Relaxed structures from a DFT study of Y in place of Hf paired with a vacancy of O at the 180° domain wall on (110) in polar orthorhombic (Pca21) Hf0.5Zr0.5O2

They can include metastable forms and reference structures, such as a clean host or a free molecule. Learned potentials proposed many of the starting structures, and made any amorphous part.

The defect with the wall at one place (Hf35O143YZr36, charge +1), relaxed in r2SCAN+rVV10:
215
Lattice="10.1258 0 0 5.0629 7.2776 0 0.0004 -2.2373 32.5797" pbc="T T T"
O 2.221 1.996 0.043
O 7.283 1.997 0.042
Zr 7.673 3.922 0.74
Zr 12.737 3.922 0.738
Zr 7.481 0.136 0.849
Zr 2.418 0.135 0.851
O 4.582 2.882 1.032
O 9.645 2.881 1.034
O 6.312 5.609 1.026
O 11.375 5.609 1.026
O 8.854 5.651 1.118
O 13.916 5.651 1.116
O 3.746 0.567 2.465
O 8.808 0.567 2.465
O 6.985 3.256 2.527
O 12.048 3.257 2.526
O 1.206 0.594 2.635
O 6.268 0.595 2.634
Hf 5.031 6.079 2.76
Hf 10.094 6.078 2.761
Hf 5.052 2.297 2.913
Hf 10.115 2.297 2.915
O 4.424 4.239 3.404
O 9.487 4.239 3.405
O 6.921 5.745 3.756
O 11.984 5.745 3.756
Zr 2.508 0.442 4.337
Zr 7.571 0.442 4.337
Zr 7.581 3.954 4.456
Zr 12.644 3.954 4.455
O 3.786 2.111 4.634
O 8.849 2.111 4.635
O 6.303 2.226 4.716
O 11.366 2.226 4.716
O 9.426 6.649 4.667
O 14.489 6.65 4.667
O 3.78 4.304 6.125
O 8.842 4.304 6.127
O 1.814 -0.169 6.163
O 6.876 -0.169 6.163
O 6.293 4.424 6.199
O 11.356 4.424 6.199
Hf 5.044 2.584 6.383
Hf 10.107 2.583 6.383
Hf 5.027 6.089 6.515
Hf 10.089 6.088 6.516
O 4.388 0.775 7.036
O 9.451 0.775 7.036
O 6.932 2.28 7.382
O 11.996 2.279 7.38
Zr 7.56 4.232 7.932
Zr 12.623 4.232 7.931
Zr 2.471 0.459 8.082
Zr 7.532 0.459 8.081
O 8.788 5.94 8.201
O 13.851 5.941 8.199
O 4.452 3.233 8.3
O 9.515 3.233 8.301
O 6.236 5.963 8.386
O 11.299 5.963 8.386
O 1.204 0.887 9.718
O 6.266 0.887 9.718
O 3.755 0.935 9.816
O 8.818 0.936 9.816
O 7.076 3.593 9.794
O 12.138 3.59 9.79
Hf 9.967 6.408 9.987
Hf 15.029 6.409 9.984
Hf 5.103 2.612 10.116
Hf 10.166 2.612 10.115
O 4.731 4.537 10.744
O 9.8 4.537 10.749
O 7.905 6.132 10.879
O 12.962 6.133 10.877
Zr 2.454 0.782 11.547
Zr 7.515 0.784 11.547
Zr 7.702 4.271 11.664
Zr 12.763 4.271 11.659
O 0.475 -0.257 11.863
O 5.534 -0.254 11.869
O 3.812 2.467 11.856
O 8.875 2.469 11.859
O 6.335 2.506 11.954
O 11.399 2.506 11.954
O 6.367 4.702 13.293
O 11.426 4.709 13.292
O 3.12 0.111 13.363
O 8.185 0.118 13.36
O 8.907 4.735 13.474
O 13.969 4.733 13.458
Hf 5.08 2.942 13.573
Hf 10.145 2.945 13.569
Hf 5.049 -0.833 13.732
Hf 10.116 -0.84 13.725
O 5.677 1.105 14.248
O 10.741 1.101 14.241
O 3.189 2.602 14.59
O 8.256 2.61 14.602
Zr 12.658 4.589 15.137
Zr 7.589 4.587 15.151
Zr 2.511 0.823 15.267
Zr 7.587 0.823 15.268
O 1.246 -1.035 15.464
O 6.313 -1.016 15.479
O 5.716 3.527 15.496
O 10.803 3.508 15.492
O 3.785 -0.902 15.576
O 8.859 -0.91 15.552
O 6.332 1.237 16.947
O 11.384 1.138 16.952
O 8.243 3.976 16.997
O 13.332 3.982 16.957
O 3.802 1.269 17.089
O 8.876 1.255 17.05
Hf 10.13 -0.563 17.195
Hf 5.078 -0.51 17.2
Hf 10.101 2.94 17.309
Hf 5.052 2.964 17.334
O 10.76 4.91 17.837
O 5.737 4.884 17.867
O 8.316 -0.878 18.278
O 3.3 -0.882 18.395
Zr 2.516 1.105 18.79
Zr 7.614 1.077 18.79
Zr 7.578 4.584 18.924
Zr 12.577 4.63 18.864
O 11.334 2.734 19.021
O 10.81 0.016 19.146
O 5.843 0.062 19.077
O 3.741 2.949 19.149
O 6.263 2.743 19.224
O 8.842 2.865 19.161
O 3.243 0.685 20.648
O 11.396 4.777 20.599
O 6.264 5.015 20.61
O 8.246 0.528 20.677
O 8.754 4.885 20.746
O 13.88 5.106 20.719
Hf 10.101 3.157 20.834
Hf 4.927 3.445 20.776
Y 4.97 -0.695 20.863
Hf 10.126 -0.503 20.98
O 10.8 1.392 21.519
O 8.321 2.828 21.976
O 3.254 2.942 21.951
Zr 7.576 4.799 22.486
Zr 12.585 4.864 22.492
O 6.346 -0.551 22.636
Zr 2.551 1.089 22.584
O 1.264 -0.753 22.699
Zr 7.774 1.058 22.723
O 5.804 3.49 22.666
O 10.801 3.787 22.79
O 3.771 -0.651 22.855
O 8.919 -0.658 22.863
O 6.376 1.419 24.25
O 11.422 1.423 24.257
O 3.846 1.531 24.339
O 8.34 4.235 24.274
O 13.415 4.263 24.251
O 8.939 1.52 24.411
Hf 5.088 -0.292 24.471
Hf 10.202 -0.316 24.527
Hf 5.105 3.191 24.626
Hf 10.18 3.221 24.649
O 5.838 5.122 24.999
O 10.904 5.185 25.037
O 3.27 -0.616 25.548
O 8.349 -0.614 25.548
Zr 2.586 1.341 26.102
Zr 7.625 1.337 26.138
Zr 7.652 4.857 26.219
Zr 12.716 4.867 26.211
O 6.363 3.03 26.341
O 11.434 3.038 26.346
O 10.882 0.232 26.434
O 5.784 0.265 26.417
O 3.86 3.139 26.436
O 8.919 3.148 26.462
O 8.348 0.741 27.926
O 3.285 0.755 27.918
O 6.359 5.19 27.855
O 11.425 5.204 27.855
O 8.912 5.331 27.955
O 13.976 5.328 27.95
Hf 5.096 3.481 28.143
Hf 10.166 3.487 28.149
Hf 5.117 -0.287 28.27
Hf 10.185 -0.294 28.283
O 5.781 1.682 28.759
O 10.833 1.679 28.763
O 8.279 3.179 29.128
O 13.336 3.182 29.12
Zr 7.642 5.129 29.696
Zr 12.704 5.134 29.694
Zr 2.608 1.362 29.849
O 1.357 -0.436 29.942
O 6.417 -0.431 29.941
Zr 7.672 1.362 29.858
O 5.685 4.136 30.045
O 10.751 4.14 30.049
O 3.906 -0.407 30.134
O 8.97 -0.41 30.14
O 3.87 1.795 31.464
O 8.934 1.794 31.47
O 8.12 4.499 31.541
O 13.182 4.499 31.54
O 6.38 1.842 31.563
O 11.443 1.842 31.563
Hf 5.23 0.037 31.751
Hf 10.296 0.037 31.756
Hf 5.028 3.516 31.878
Hf 10.092 3.516 31.88
O 0.334 -1.838 32.489
O 5.396 -1.837 32.49

The defect with the wall at one place (Hf35O143YZr36, charge +1), relaxed in r2SCAN+rVV10:
215
Lattice="10.1258 0 0 5.0629 7.2776 0 0.0004 -2.2373 32.5797" pbc="T T T"
O 2.269 2.019 0.034
O 7.338 2.021 0.031
Zr 7.721 3.949 0.702
Zr 12.782 3.947 0.702
Zr 2.471 0.159 0.818
Zr 7.536 0.159 0.814
O 4.636 2.909 1.018
O 9.703 2.911 1.024
O 6.361 5.634 1.013
O 11.424 5.633 1.011
O 8.901 5.671 1.109
O 13.963 5.671 1.109
O 3.806 0.59 2.447
O 8.873 0.598 2.446
O 7.051 3.284 2.514
O 12.117 3.276 2.517
O 1.266 0.623 2.629
O 6.33 0.621 2.613
Hf 5.091 6.111 2.724
Hf 10.156 6.108 2.728
Hf 5.12 2.325 2.88
Hf 10.188 2.332 2.887
O 4.495 4.267 3.395
O 9.559 4.271 3.402
O 12.047 5.767 3.745
O 6.981 5.775 3.756
Zr 2.585 0.474 4.306
Zr 7.641 0.477 4.292
Zr 7.65 3.988 4.423
Zr 12.726 3.989 4.421
O 3.865 2.131 4.619
O 8.923 2.15 4.634
O 14.559 6.673 4.647
O 6.377 2.256 4.706
O 11.451 2.264 4.731
O 9.521 6.692 4.651
O 6.967 -0.13 6.112
O 3.852 4.304 6.107
O 8.904 4.402 6.102
O 1.93 -0.136 6.152
O 6.36 4.42 6.205
O 11.435 4.435 6.244
Hf 5.107 2.602 6.35
Hf 10.159 2.655 6.355
Hf 5.135 6.106 6.464
Hf 10.184 6.13 6.489
O 4.436 0.772 7.022
O 9.54 0.798 6.991
O 6.921 2.287 7.434
O 11.936 2.284 7.551
Zr 7.623 4.243 7.945
Zr 12.72 4.27 7.944
Zr 7.722 0.518 8.019
Zr 2.596 0.471 8.079
O 9.394 3.228 8.232
O 14.028 5.9 8.177
O 4.427 3.181 8.301
O 6.394 6.031 8.316
O 11.496 6.114 8.304
O 8.974 5.909 8.378
O 8.905 0.665 9.754
O 3.912 0.902 9.764
O 6.992 3.694 9.832
O 11.994 3.851 9.803
Hf 5.248 -0.667 9.931
O 1.421 0.773 9.901
O 6.42 0.994 9.874
Y 10.269 2.47 10.018
Hf 5.137 6.323 9.989
Hf 5.112 2.662 10.135
O 4.438 4.558 10.674
O 6.916 5.994 11.131
O 11.985 6.108 11.106
Zr 2.599 0.687 11.642
Zr 7.716 0.752 11.647
Zr 12.688 4.254 11.739
O 4.37 -0.623 11.821
O 8.893 2.614 11.79
O 9.5 -0.325 11.945
O 3.848 2.413 11.853
Zr 7.465 4.224 11.878
O 6.32 2.508 12.019
O 11.467 2.515 12.01
O 1.835 0.123 13.429
O 6.886 0.151 13.406
O 8.862 4.584 13.405
O 13.942 4.588 13.412
O 11.393 4.697 13.494
Hf 10.151 2.874 13.627
O 6.3 4.685 13.566
Hf 5.037 2.85 13.683
Hf 5.071 -0.921 13.781
Hf 10.121 -0.891 13.805
O 4.337 1.01 14.153
O 9.397 1.073 14.191
O 6.889 2.552 14.703
O 11.968 2.55 14.703
Zr 7.613 4.502 15.293
Zr 12.653 4.506 15.258
Zr 2.524 0.745 15.375
Zr 7.585 0.754 15.366
O 8.876 6.196 15.496
O 13.93 6.203 15.502
O 1.257 -0.964 15.617
O 6.315 -0.973 15.591
O 4.356 3.397 15.589
O 9.454 3.43 15.572
O 3.816 1.078 17.011
O 8.876 1.092 17.01
O 6.325 1.216 17.105
O 11.39 1.219 17.111
O 6.891 3.907 17.081
O 11.953 3.921 17.073
Hf 5.079 -0.631 17.298
Hf 10.135 -0.626 17.304
Hf 5.054 2.872 17.438
Hf 10.121 2.879 17.425
O 4.405 4.844 17.918
O 9.457 4.848 17.914
O 1.896 -0.933 18.283
O 6.965 -0.93 18.274
Zr 7.597 1.022 18.85
Zr 2.533 1.017 18.851
Zr 7.566 4.527 19.014
Zr 12.63 4.527 19.005
O 3.756 2.73 19.098
O 8.821 2.734 19.096
O 4.491 0.024 19.201
O 9.55 0.027 19.204
O 6.268 2.755 19.295
O 11.333 2.758 19.29
O 6.305 4.96 20.625
O 11.368 4.961 20.619
O 2.055 0.387 20.697
O 7.119 0.387 20.695
O 8.858 5.008 20.718
O 13.921 5.007 20.718
Hf 4.943 3.202 20.91
Hf 10.008 3.202 20.906
Hf 5.147 -0.596 21.033
Hf 10.209 -0.596 21.035
O 4.778 1.327 21.644
O 9.842 1.328 21.645
O 7.954 2.925 21.777
O 13.017 2.924 21.778
Zr 7.565 4.85 22.475
Zr 12.626 4.85 22.473
Zr 2.694 1.063 22.586
Zr 7.757 1.064 22.584
O 3.863 -0.741 22.761
O 8.925 -0.74 22.761
O 5.593 3.809 22.769
O 10.655 3.81 22.767
O 1.321 -0.699 22.853
O 6.384 -0.698 22.851
O 6.429 1.495 24.2
O 11.491 1.495 24.2
O 8.253 4.184 24.262
O 13.316 4.185 24.261
O 3.906 1.522 24.369
O 8.969 1.523 24.369
Hf 5.143 -0.271 24.495
Hf 10.206 -0.271 24.496
Hf 5.122 3.225 24.649
Hf 10.185 3.225 24.648
O 5.75 5.167 25.14
O 10.813 5.168 25.139
O 3.253 -0.605 25.49
O 8.316 -0.605 25.49
Zr 2.603 1.37 26.072
Zr 7.666 1.37 26.072
Zr 7.656 4.882 26.191
Zr 12.719 4.882 26.19
O 5.811 0.3 26.401
O 10.874 0.3 26.402
O 6.388 3.039 26.37
O 11.451 3.039 26.369
O 3.871 3.154 26.451
O 8.934 3.154 26.451
O 3.298 0.759 27.898
O 8.361 0.759 27.898
O 6.395 5.232 27.861
O 11.457 5.232 27.86
O 8.944 5.353 27.934
O 14.007 5.353 27.933
Hf 5.13 3.511 28.118
Hf 10.193 3.511 28.118
Hf 5.147 -0.261 28.25
Hf 10.21 -0.262 28.251
O 5.786 1.703 28.771
O 10.849 1.703 28.77
O 8.304 3.207 29.117
O 13.367 3.207 29.115
Zr 7.677 5.16 29.667
Zr 12.739 5.16 29.665
Zr 2.64 1.387 29.816
Zr 7.704 1.387 29.816
O 1.386 -0.409 29.935
O 6.449 -0.409 29.933
O 5.722 4.162 30.036
O 10.785 4.161 30.035
O 3.938 -0.386 30.121
O 9.001 -0.387 30.12
O 3.907 1.815 31.452
O 8.971 1.815 31.452
O 11.481 1.863 31.55
O 8.161 4.521 31.529
O 13.224 4.518 31.525
O 6.418 1.864 31.55
Hf 5.271 0.059 31.719
Hf 10.332 0.058 31.722
Hf 5.07 3.54 31.85
Hf 10.134 3.54 31.85
O 0.374 -1.813 32.484
O 5.443 -1.813 32.479

The defect with the wall at one place (Hf35O143YZr36, charge +1), relaxed in r2SCAN+rVV10:
215
Lattice="10.1258 0 0 5.0629 7.2776 0 0.0004 -2.2373 32.5797" pbc="T T T"
O 2.212 2.003 0.042
O 7.275 2.003 0.042
Zr 7.664 3.929 0.729
Zr 12.727 3.929 0.729
Zr 2.408 0.142 0.842
Zr 7.471 0.141 0.841
O 4.574 2.889 1.03
O 9.637 2.889 1.03
O 6.301 5.615 1.024
O 11.364 5.615 1.024
O 8.843 5.657 1.116
O 13.906 5.657 1.116
O 3.736 0.573 2.463
O 8.799 0.573 2.463
O 6.978 3.263 2.524
O 12.041 3.262 2.524
O 1.195 0.601 2.633
O 6.258 0.601 2.632
Hf 5.022 6.085 2.752
Hf 10.085 6.085 2.752
Hf 5.044 2.304 2.906
Hf 10.107 2.305 2.905
O 4.418 4.247 3.406
O 9.481 4.247 3.406
O 6.912 5.752 3.755
O 11.975 5.752 3.755
Zr 2.5 0.45 4.328
Zr 7.563 0.45 4.327
Zr 7.573 3.961 4.446
Zr 12.636 3.961 4.446
O 3.78 2.117 4.633
O 8.842 2.117 4.632
O 6.297 2.232 4.714
O 11.36 2.232 4.714
O 9.417 6.656 4.664
O 14.48 6.655 4.664
O 3.77 4.308 6.126
O 8.833 4.31 6.124
O 1.807 -0.163 6.162
O 6.868 -0.163 6.159
O 6.284 4.43 6.197
O 11.347 4.43 6.197
Hf 5.036 2.59 6.375
Hf 10.098 2.59 6.374
Hf 5.019 6.095 6.507
Hf 10.081 6.095 6.506
O 4.382 0.782 7.037
O 9.444 0.781 7.033
O 6.925 2.286 7.378
O 11.986 2.286 7.383
Zr 7.551 4.238 7.924
Zr 12.615 4.238 7.923
Zr 2.463 0.465 8.073
Zr 7.526 0.465 8.069
O 8.782 5.946 8.198
O 13.846 5.945 8.196
O 4.446 3.239 8.302
O 9.505 3.237 8.298
O 6.23 5.967 8.385
O 11.294 5.968 8.383
O 1.198 0.888 9.718
O 6.259 0.896 9.712
O 3.749 0.944 9.815
O 8.813 0.94 9.805
O 7.066 3.596 9.79
O 12.131 3.59 9.79
Hf 9.962 6.416 9.973
Hf 15.021 6.412 9.978
Hf 5.095 2.62 10.111
Hf 10.16 2.615 10.105
O 9.793 4.543 10.738
O 4.724 4.542 10.753
O 7.894 6.141 10.876
O 12.951 6.135 10.867
Zr 2.448 0.787 11.541
Zr 7.512 0.791 11.528
Zr 12.753 4.275 11.647
Zr 7.703 4.281 11.651
O 0.444 -0.237 11.867
O 5.522 -0.242 11.859
O 3.803 2.472 11.869
O 8.874 2.47 11.85
O 6.338 2.522 11.964
O 11.394 2.496 11.956
O 8.167 0.118 13.336
O 11.426 4.688 13.274
O 6.376 4.774 13.271
O 3.089 0.119 13.375
O 8.913 4.717 13.451
O 13.962 4.727 13.48
Hf 10.143 2.935 13.566
Hf 5.09 2.981 13.564
Hf 5.029 -0.848 13.707
Hf 10.103 -0.833 13.724
O 5.649 1.111 14.245
O 10.745 1.081 14.272
O 8.286 2.597 14.611
O 3.262 2.595 14.725
Zr 7.506 0.834 15.231
Zr 7.611 4.568 15.154
Zr 12.639 4.595 15.151
Zr 2.5 0.792 15.29
O 5.829 3.561 15.419
O 11.331 6.213 15.423
O 3.774 -0.927 15.537
O 8.801 -0.85 15.524
O 10.801 3.512 15.493
O 1.199 -1.06 15.625
O 6.332 0.996 16.971
O 11.326 1.236 16.979
O 8.237 4.009 17.036
O 13.349 4.154 17.007
Hf 9.99 -0.338 17.144
O 3.691 1.101 17.109
O 8.814 1.32 17.079
Hf 5.037 -0.627 17.204
Y 4.971 2.797 17.224
Hf 10.125 2.987 17.344
O 10.786 4.878 17.889
O 3.251 -0.959 18.341
O 8.315 -0.851 18.313
Zr 2.514 1.015 18.852
Zr 7.522 1.077 18.856
Zr 12.672 4.578 18.948
O 0.736 -0.285 19.035
O 6.346 2.937 18.998
O 11.389 2.737 19.066
Zr 7.774 4.548 19.085
O 5.737 -0.002 19.157
O 3.772 2.842 19.217
O 8.919 2.83 19.224
O 3.276 0.449 20.641
O 8.35 0.475 20.617
O 6.372 4.911 20.605
O 11.418 4.914 20.618
O 13.969 5.021 20.707
Hf 5.089 3.198 20.834
O 8.936 5.01 20.778
Hf 10.202 3.174 20.891
Hf 5.114 -0.564 21.015
Hf 10.164 -0.593 20.989
O 10.903 1.336 21.366
O 5.845 1.397 21.4
O 3.279 2.869 21.917
O 8.356 2.871 21.916
Zr 7.621 4.83 22.5
Zr 12.709 4.833 22.464
Zr 2.586 1.076 22.589
Zr 7.651 1.084 22.58
O 1.299 -0.755 22.702
O 6.371 -0.747 22.709
O 3.856 -0.626 22.833
O 8.923 -0.635 22.807
O 5.79 3.746 22.774
O 10.889 3.712 22.793
O 6.361 1.415 24.229
O 11.422 1.401 24.231
O 8.352 4.247 24.27
O 13.415 4.261 24.262
O 3.845 1.538 24.357
O 8.91 1.535 24.351
Hf 5.112 -0.301 24.514
Hf 10.169 -0.307 24.508
Hf 5.113 3.208 24.632
Hf 10.181 3.2 24.645
O 5.811 5.162 25.087
O 10.862 5.16 25.093
O 3.268 -0.614 25.535
O 8.326 -0.611 25.527
Zr 2.581 1.343 26.095
Zr 7.642 1.348 26.093
Zr 7.646 4.865 26.221
Zr 12.707 4.866 26.213
O 6.369 3.031 26.341
O 11.434 3.027 26.343
O 5.792 0.274 26.427
O 10.852 0.271 26.424
O 3.853 3.145 26.45
O 8.917 3.141 26.455
O 3.274 0.753 27.914
O 8.335 0.752 27.912
O 6.36 5.204 27.862
O 11.423 5.204 27.862
O 13.972 5.338 27.947
O 8.91 5.337 27.952
Hf 5.094 3.491 28.137
Hf 10.159 3.492 28.141
Hf 5.114 -0.279 28.27
Hf 10.175 -0.279 28.268
O 5.761 1.69 28.77
O 10.825 1.69 28.769
O 8.27 3.191 29.124
O 13.332 3.191 29.122
Zr 7.635 5.142 29.691
Zr 12.7 5.142 29.688
Zr 2.601 1.371 29.842
Zr 7.664 1.371 29.841
O 1.347 -0.425 29.94
O 6.41 -0.426 29.941
O 5.677 4.147 30.046
O 10.742 4.146 30.047
O 3.897 -0.401 30.134
O 8.96 -0.401 30.133
O 3.86 1.801 31.464
O 8.923 1.8 31.464
O 8.11 4.505 31.54
O 13.173 4.505 31.539
O 6.371 1.849 31.56
O 11.434 1.849 31.56
Hf 5.223 0.044 31.745
Hf 10.286 0.044 31.744
Hf 5.019 3.523 31.87
Hf 10.082 3.523 31.871
O 0.324 -1.831 32.489
O 5.387 -1.831 32.489

The defect with the wall at one place (Hf35O143YZr36, charge +1), relaxed in r2SCAN+rVV10:
215
Lattice="10.1258 0 0 5.0629 7.2776 0 0.0004 -2.2373 32.5797" pbc="T T T"
O 2.215 2.004 0.043
O 7.277 2.004 0.043
Zr 7.665 3.93 0.732
Zr 12.729 3.929 0.732
Zr 2.411 0.143 0.843
Zr 7.474 0.142 0.842
O 4.577 2.891 1.031
O 9.64 2.891 1.031
O 6.304 5.616 1.024
O 11.367 5.616 1.025
O 8.845 5.657 1.116
O 13.908 5.657 1.116
O 3.74 0.574 2.46
O 8.803 0.574 2.459
O 6.979 3.263 2.528
O 12.043 3.263 2.528
O 1.198 0.601 2.636
O 6.261 0.601 2.636
Hf 5.023 6.086 2.752
Hf 10.086 6.086 2.753
Hf 5.047 2.306 2.907
Hf 10.111 2.306 2.906
O 4.414 4.246 3.407
O 9.477 4.246 3.407
O 6.905 5.746 3.761
O 11.968 5.746 3.761
Zr 2.503 0.451 4.329
Zr 7.566 0.451 4.328
Zr 7.576 3.964 4.452
Zr 12.639 3.964 4.453
O 3.78 2.118 4.633
O 8.843 2.118 4.632
O 6.297 2.242 4.722
O 11.359 2.243 4.723
O 9.414 6.648 4.661
O 14.476 6.648 4.66
O 1.807 -0.152 6.145
O 6.869 -0.154 6.143
O 3.769 4.305 6.137
O 8.833 4.306 6.138
O 6.286 4.421 6.234
O 11.349 4.421 6.235
Hf 5.026 2.587 6.378
Hf 10.089 2.588 6.377
Hf 5.024 6.097 6.506
Hf 10.086 6.096 6.508
O 4.356 0.769 7.008
O 9.418 0.769 7.005
O 6.873 2.276 7.421
O 11.934 2.276 7.424
Zr 7.55 4.236 7.957
Zr 12.614 4.236 7.959
Zr 2.489 0.477 8.076
Zr 7.551 0.475 8.07
O 8.829 5.915 8.237
O 13.893 5.914 8.233
O 4.338 3.158 8.315
O 9.4 3.155 8.316
O 6.281 6.027 8.338
O 11.343 6.026 8.34
O 3.75 0.817 9.763
O 8.817 0.806 9.758
O 1.206 0.942 9.836
O 6.266 0.944 9.83
O 6.85 3.635 9.798
O 11.917 3.628 9.802
Hf 5.027 6.377 9.996
Hf 10.084 6.382 9.999
Hf 5.003 2.61 10.142
Hf 10.074 2.604 10.137
O 4.362 4.58 10.665
O 9.434 4.577 10.666
O 6.919 6.085 11.001
O 11.97 6.077 11.007
Zr 7.537 0.75 11.543
Zr 2.476 0.745 11.566
Zr 7.523 4.261 11.693
Zr 12.575 4.253 11.701
O 3.711 2.459 11.841
O 8.775 2.452 11.829
O 4.425 -0.244 11.94
O 9.503 -0.248 11.942
O 6.229 2.48 12.022
O 11.288 2.463 12.034
O 6.261 4.718 13.31
O 11.302 4.666 13.338
O 7.05 0.075 13.401
O 8.801 4.711 13.442
O 13.86 4.729 13.437
O 1.995 0.085 13.455
Hf 4.911 2.943 13.61
Hf 9.943 2.913 13.609
Hf 5.072 -0.889 13.738
Hf 10.139 -0.877 13.734
O 9.792 1.046 14.421
O 4.797 1.074 14.435
O 2.851 2.632 14.547
O 7.856 2.636 14.514
Zr 7.603 0.768 15.248
Zr 7.495 4.564 15.178
Zr 12.559 4.571 15.166
Zr 2.609 0.777 15.309
O 5.527 3.702 15.439
O 3.776 -1.018 15.471
O 8.818 -0.992 15.475
O 10.544 3.556 15.494
O 6.282 -1.043 15.567
O 1.239 -1.002 15.716
O 6.377 1.064 16.937
O 11.376 1.294 16.918
O 13.143 3.971 17.012
Hf 10.03 -0.312 17.12
O 3.748 1.101 17.131
O 8.842 1.317 17.092
O 8.086 3.952 17.052
Hf 5.049 -0.602 17.207
Y 4.999 2.82 17.285
Hf 10.117 2.991 17.366
O 10.682 4.878 17.957
O 3.218 -0.952 18.31
O 8.334 -0.903 18.25
Zr 2.522 1.033 18.848
Zr 7.546 1.085 18.84
Zr 12.645 4.578 18.945
O 10.841 -0.222 19.015
O 5.757 0.009 19.138
O 11.385 2.724 19.096
O 6.357 2.909 19.068
Zr 7.775 4.554 19.081
O 8.918 2.826 19.224
O 3.776 2.864 19.232
O 3.272 0.452 20.629
O 8.333 0.463 20.601
O 6.364 4.941 20.586
O 11.415 4.92 20.624
O 13.965 5.027 20.714
Hf 5.091 3.208 20.848
O 8.937 5.016 20.777
Hf 10.199 3.177 20.896
Hf 5.118 -0.556 21.01
Hf 10.16 -0.586 20.984
O 10.886 1.338 21.388
O 5.82 1.393 21.425
O 3.272 2.872 21.921
O 8.342 2.873 21.906
Zr 7.624 4.839 22.497
Zr 12.708 4.839 22.464
Zr 2.584 1.08 22.589
Zr 7.645 1.088 22.58
O 1.299 -0.754 22.702
O 6.37 -0.747 22.71
O 3.858 -0.62 22.826
O 8.923 -0.625 22.802
O 10.884 3.718 22.795
O 5.793 3.758 22.774
O 6.363 1.419 24.23
O 11.424 1.404 24.232
O 8.91 1.54 24.349
O 8.353 4.254 24.266
O 13.418 4.267 24.263
O 3.846 1.542 24.358
Hf 5.112 -0.297 24.513
Hf 10.169 -0.303 24.505
Hf 5.113 3.213 24.634
Hf 10.182 3.204 24.646
O 5.81 5.167 25.089
O 10.862 5.164 25.094
O 3.268 -0.611 25.533
O 8.326 -0.607 25.525
Zr 2.581 1.346 26.096
Zr 7.643 1.352 26.093
Zr 7.646 4.87 26.22
Zr 12.708 4.871 26.213
O 6.37 3.035 26.34
O 11.435 3.031 26.343
O 5.793 0.278 26.426
O 10.852 0.274 26.423
O 3.854 3.149 26.45
O 8.917 3.146 26.454
O 3.276 0.755 27.914
O 8.337 0.756 27.912
O 6.362 5.207 27.863
O 11.424 5.207 27.862
O 13.973 5.341 27.947
O 8.911 5.341 27.952
Hf 5.096 3.494 28.137
Hf 10.16 3.495 28.142
Hf 5.115 -0.276 28.27
Hf 10.177 -0.275 28.268
O 5.763 1.693 28.769
O 10.826 1.693 28.769
O 8.272 3.193 29.124
O 13.334 3.193 29.122
Zr 7.637 5.144 29.691
Zr 12.701 5.144 29.689
Zr 2.603 1.373 29.843
Zr 7.666 1.373 29.842
O 1.349 -0.422 29.941
O 6.412 -0.423 29.941
O 5.679 4.149 30.046
O 10.744 4.148 30.048
O 3.899 -0.399 30.134
O 8.962 -0.399 30.133
O 3.862 1.802 31.465
O 8.925 1.802 31.465
O 8.113 4.507 31.54
O 13.176 4.508 31.539
O 11.436 1.85 31.561
O 6.373 1.85 31.561
Hf 5.225 0.045 31.745
Hf 10.288 0.046 31.745
Hf 5.021 3.524 31.871
Hf 10.084 3.524 31.872
O 0.327 -1.829 32.489
O 5.39 -1.829 32.489
